With scalar-relativistic r2SCAN, we obtain for the calcium–arsenic neutral-atom pair in isolation (lowest-energy spin-unrestricted solution found) a ⟨S²⟩(R = 1.8 Å) of 0.76, a ⟨S²⟩(R = 2 Å) of 0.76, a ⟨S²⟩(R = 2.2 Å) of 0.76 and a ⟨S²⟩(R = 2.4 Å) of 0.89.
Calculations on the barium–iridium neutral-atom pair in isolation (lowest-energy spin-unrestricted solution found) with scalar-relativistic r2SCAN yield a ⟨S²⟩(R = 0.9 Å) of 0.96, a ⟨S²⟩(R = 1 Å) of 0.76, a ⟨S²⟩(R = 1.1 Å) of 0.76, a ⟨S²⟩(R = 1.2 Å) of 0.75, a ⟨S²⟩(R = 1.3 Å) of 0.75 and a ⟨S²⟩(R = 1.4 Å) of 0.75.
With scalar-relativistic r2SCAN, we obtain for the germanium–tin neutral-atom pair in isolation (lowest-energy spin-unrestricted solution found) a ⟨S²⟩(R = 1.3 Å) of 0.00, a ⟨S²⟩(R = 1.4 Å) of 0.00, a ⟨S²⟩(R = 1.5 Å) of 0.00, a ⟨S²⟩(R = 1.6 Å) of 0.00, a ⟨S²⟩(R = 1.8 Å) of 0.00 and a ⟨S²⟩(R = 2 Å) of 2.01.
With scalar-relativistic r2SCAN, we obtain for the copper–ruthenium neutral-atom pair in isolation (lowest-energy spin-unrestricted solution found) a ⟨S²⟩(R = 1.3 Å) of 0.76, a ⟨S²⟩(R = 1.4 Å) of 0.86, a ⟨S²⟩(R = 1.5 Å) of 1.28, a ⟨S²⟩(R = 1.6 Å) of 3.79, a ⟨S²⟩(R = 1.8 Å) of 3.79 and a ⟨S²⟩(R = 2 Å) of 3.80.
With scalar-relativistic r2SCAN, we obtain for the iodine–xenon neutral-atom pair in isolation (lowest-energy spin-unrestricted solution found) a ⟨S²⟩(R = 2.4 Å) of 0.75, a ⟨S²⟩(R = 2.6 Å) of 0.75, a ⟨S²⟩(R = 2.8 Å) of 0.75, a ⟨S²⟩(R = 3 Å) of 0.75, a ⟨S²⟩(R = 3.25 Å) of 0.75 and a ⟨S²⟩(R = 3.5 Å) of 0.75.
With scalar-relativistic r2SCAN, we obtain for the aluminum–vanadium neutral-atom pair in isolation (lowest-energy spin-unrestricted solution found) a ⟨S²⟩(R = 0.45 Å) of 2.01, a ⟨S²⟩(R = 0.5 Å) of 2.01, a ⟨S²⟩(R = 0.6 Å) of 2.01, a ⟨S²⟩(R = 0.7 Å) of 2.01, a ⟨S²⟩(R = 0.8 Å) of 6.04 and a ⟨S²⟩(R = 0.9 Å) of 6.04.
Calculations on the boron–molybdenum neutral-atom pair in isolation (lowest-energy spin-unrestricted solution found) with scalar-relativistic r2SCAN yield a ⟨S²⟩(R = 1.5 Å) of 1.06 and a ⟨S²⟩(R = 1.6 Å) of 3.78.
With scalar-relativistic r2SCAN, we obtain for the krypton–tungsten neutral-atom pair in isolation (lowest-energy spin-unrestricted solution found) a ⟨S²⟩(R = 0.35 Å) of 2.01, a ⟨S²⟩(R = 0.4 Å) of 2.01, a ⟨S²⟩(R = 0.45 Å) of 2.01, a ⟨S²⟩(R = 0.5 Å) of 2.07, a ⟨S²⟩(R = 0.6 Å) of 2.02 and a ⟨S²⟩(R = 0.7 Å) of 2.01.
Calculations on the magnesium–rhodium neutral-atom pair in isolation (lowest-energy spin-unrestricted solution found) with scalar-relativistic r2SCAN yield a ⟨S²⟩(R = 1.1 Å) of 0.75, a ⟨S²⟩(R = 1.2 Å) of 0.76, a ⟨S²⟩(R = 1.3 Å) of 0.78, a ⟨S²⟩(R = 1.4 Å) of 0.78, a ⟨S²⟩(R = 1.5 Å) of 0.77 and a ⟨S²⟩(R = 1.6 Å) of 0.76.
Calculations on the lithium–mercury neutral-atom pair in isolation (lowest-energy spin-unrestricted solution found) with scalar-relativistic r2SCAN yield a ⟨S²⟩(R = 0.125 Å) of 3.75, a ⟨S²⟩(R = 0.15 Å) of 3.75, a ⟨S²⟩(R = 0.2 Å) of 3.75, a ⟨S²⟩(R = 0.25 Å) of 3.75, a ⟨S²⟩(R = 0.3 Å) of 3.75 and a ⟨S²⟩(R = 0.35 Å) of 0.76.
With scalar-relativistic r2SCAN, we obtain for the manganese–germanium neutral-atom pair in isolation (lowest-energy spin-unrestricted solution found) a ⟨S²⟩(R = 1.2 Å) of 3.79, a ⟨S²⟩(R = 1.3 Å) of 3.80, a ⟨S²⟩(R = 1.4 Å) of 8.81, a ⟨S²⟩(R = 1.5 Å) of 3.97, a ⟨S²⟩(R = 1.6 Å) of 4.09 and a ⟨S²⟩(R = 1.8 Å) of 4.52.
With scalar-relativistic r2SCAN, we obtain for the boron–zinc neutral-atom pair in isolation (lowest-energy spin-unrestricted solution found) a ⟨S²⟩(R = 0.1 Å) of 0.76, a ⟨S²⟩(R = 0.125 Å) of 0.76, a ⟨S²⟩(R = 0.15 Å) of 0.76, a ⟨S²⟩(R = 0.2 Å) of 0.76, a ⟨S²⟩(R = 0.25 Å) of 0.76 and a ⟨S²⟩(R = 0.3 Å) of 0.76.
Calculations on the boron–arsenic neutral-atom pair in isolation (lowest-energy spin-unrestricted solution found) with scalar-relativistic r2SCAN yield a ⟨S²⟩(R = 1.4 Å) of 0.00, a ⟨S²⟩(R = 1.5 Å) of 0.00 and a ⟨S²⟩(R = 1.6 Å) of 2.01.
Calculations on the molybdenum–mercury neutral-atom pair in isolation (lowest-energy spin-unrestricted solution found) with scalar-relativistic r2SCAN yield a ⟨S²⟩(R = 2.6 Å) of 12.01 and a ⟨S²⟩(R = 2.8 Å) of 12.01.
With scalar-relativistic r2SCAN, we obtain for the cobalt–antimony neutral-atom pair in isolation (lowest-energy spin-unrestricted solution found) a ⟨S²⟩(R = 2.2 Å) of 6.06.
With scalar-relativistic r2SCAN, we obtain for the argon–cadmium neutral-atom pair in isolation (lowest-energy spin-unrestricted solution found) a ⟨S²⟩(R = 3.5 Å) of 0.00.
With scalar-relativistic r2SCAN, we obtain for an isolated pair of neutral V and Co atoms (lowest electronic state found, spin-unrestricted) a ⟨S²⟩(R = 0.2 Å) of 2.00, a ⟨S²⟩(R = 0.25 Å) of 0.58, a ⟨S²⟩(R = 0.3 Å) of 0.51, a ⟨S²⟩(R = 0.35 Å) of 0.17, a ⟨S²⟩(R = 0.4 Å) of 0.00 and a ⟨S²⟩(R = 0.45 Å) of 2.02.
With scalar-relativistic r2SCAN, we obtain for the titanium–germanium neutral-atom pair in isolation (lowest-energy spin-unrestricted solution found) a ⟨S²⟩(R = 2 Å) of 6.06 and a ⟨S²⟩(R = 2.2 Å) of 6.02.
With scalar-relativistic r2SCAN, we obtain for the sulfur–lanthanum neutral-atom pair in isolation (lowest-energy spin-unrestricted solution found) a ⟨S²⟩(R = 0.6 Å) of 0.76, a ⟨S²⟩(R = 0.7 Å) of 0.75, a ⟨S²⟩(R = 0.8 Å) of 0.76, a ⟨S²⟩(R = 0.9 Å) of 0.82, a ⟨S²⟩(R = 1 Å) of 0.75 and a ⟨S²⟩(R = 1.1 Å) of 3.76.
Calculations on the copper–palladium neutral-atom pair in isolation (lowest-energy spin-unrestricted solution found) with scalar-relativistic r2SCAN yield a ⟨S²⟩(R = 0.7 Å) of 0.76, a ⟨S²⟩(R = 0.8 Å) of 0.77, a ⟨S²⟩(R = 0.9 Å) of 0.78, a ⟨S²⟩(R = 1 Å) of 0.78, a ⟨S²⟩(R = 1.1 Å) of 0.78 and a ⟨S²⟩(R = 1.2 Å) of 0.77.
With scalar-relativistic r2SCAN, we obtain for an isolated pair of neutral H and Cs atoms (lowest electronic state found, spin-unrestricted) a ⟨S²⟩(R = 2 Å) of 0.00.
Calculations on the argon–niobium neutral-atom pair in isolation (lowest-energy spin-unrestricted solution found) with scalar-relativistic r2SCAN yield a ⟨S²⟩(R = 0.6 Å) of 3.75, a ⟨S²⟩(R = 0.7 Å) of 0.75, a ⟨S²⟩(R = 0.8 Å) of 3.76, a ⟨S²⟩(R = 0.9 Å) of 3.76, a ⟨S²⟩(R = 1 Å) of 0.76 and a ⟨S²⟩(R = 1.1 Å) of 8.75.
Calculations on the aluminum–niobium neutral-atom pair in isolation (lowest-energy spin-unrestricted solution found) with scalar-relativistic r2SCAN yield a ⟨S²⟩(R = 0.2 Å) of 0.12, a ⟨S²⟩(R = 0.25 Å) of 0.00, a ⟨S²⟩(R = 0.3 Å) of 0.00, a ⟨S²⟩(R = 0.35 Å) of 0.00, a ⟨S²⟩(R = 0.4 Å) of 0.00 and a ⟨S²⟩(R = 0.45 Å) of 0.00.
With scalar-relativistic r2SCAN, we obtain for the krypton–technetium neutral-atom pair in isolation (lowest-energy spin-unrestricted solution found) a ⟨S²⟩(R = 2.2 Å) of 8.77, a ⟨S²⟩(R = 2.4 Å) of 8.77, a ⟨S²⟩(R = 2.6 Å) of 8.77, a ⟨S²⟩(R = 2.8 Å) of 8.76 and a ⟨S²⟩(R = 3 Å) of 8.76.